{"compound": "NiRhP", "space_group": "P31m, #157", "system": "S substitutional on P (S_P) (3-fold site), 1 in every 9 substituted", "method": "PBEsol", "N(E) within ~0.4 eV of E_F [states/eV per atom]": 0.430}
{"compound": "NbFeGe₂", "space_group": "P4/nmm, #129", "method": "PET-OMat-S (machine-learned potential)", "V/N [A^3/atom]": 16}
{"compound": "ordered GeS₁.₅Te₀.₅", "system": "2D form", "method": "HSE06", "calculated energy gap [eV]": 0.0}
{"compound": "AlIn₂AsSb₂(1 0 0) slab", "space_group": "I-4m2, #119", "system": "8.8-Å-thick slab", "method": "MS-B86bl", "valence band maximum below the vacuum level [eV]": 4.7}
{"compound": "TaO2", "space_group": "I41/a", "system": "V substituting for Ta, 1 in 8", "method": "r2SCAN", "remark": "doubtful: the moment doesn't fit the electron count, so bands are partly filled on this k-mesh", "total spin moment per cell [Bohr magnetons]": 3.191, "maximum local spin moment [Bohr magnetons]": 2.172}
{"compound": "CaLaNiCu", "space_group": "Amm2", "system": "(110) surface, 8.5 Å film", "method": "HSE06", "electron work function [eV]": 2.9}
{"compound": "PdCaF₄", "space_group": "I4/mcm, #140", "system": "Sr substitutional on Ca (Sr_Ca), 1 in every 4 substituted", "method": "GW (G₀W₀@r2SCAN)", "remark": "doubtful", "calculated max. energy gap near E_F [eV]": 4.813}
{"compound": "V₃Se₄", "space_group": "P6₃/m, #176", "method": "LDA", "N(E) within ~0.4 eV of E_F [states/eV per atom]": 0.679}
{"compound": "rutile-type ruthenia", "method": "SCAN", "N(E) within ~0.4 eV of E_F [states/eV per atom]": 0.587}
{"compound": "okayamalite (Ca₂B₂SiO₇)", "system": "(1 0 0)-oriented surface, 10.6-Å-thick slab", "method": "HSEsol", "electron affinity χ [eV]": 1.0}
{"compound": "ordered Hg₀.₂₅Zn₀.₇₅Te", "space_group": "Pm, #6", "system": "neutral Te vacancy (V_Te) (site 4 of 4), supercell size: 32 atoms, reference: pure elements", "method": "MACE-MPA-0 (machine-learned potential)", "formation energy [eV]": 1.7}
{"compound": "AlAgTlF₅", "space_group": "Imm2, #44", "method": "rev-vdW-DF2", "mass per unit volume [g/cm^3]": 4.922, "mean nearest-neighbour distance [Å]": 1.967, "mean Tl–neighbor distance (4 nearest neighbors) [Å]": 2.661, "mean Ag–neighbor distance (4 nearest neighbors) [Å]": 2.447}
{"compound": "VCsAs₂S₇", "space_group": "C2, #5", "method": "TM", "maximum local spin moment [Bohr magnetons]": 1.726}
{"compound": "AlInPd₂Ba", "space_group": "P4/nmm, #129", "method": "mBEEF", "calculated energy gap [eV]": 0.0}
{"compound": "Rb3OI", "space_group": "P63/mmc", "system": "neutral Rb vacancy, 30-atom cell", "method": "PBEsol", "total spin moment per cell [Bohr magnetons]": 1, "maximum local spin moment [Bohr magnetons]": 0.239}
{"compound": "Y4SeS2", "space_group": "R-3m", "method": "HISS", "N(E) within ~0.4 eV of E_F [states/eV per atom]": 0.414}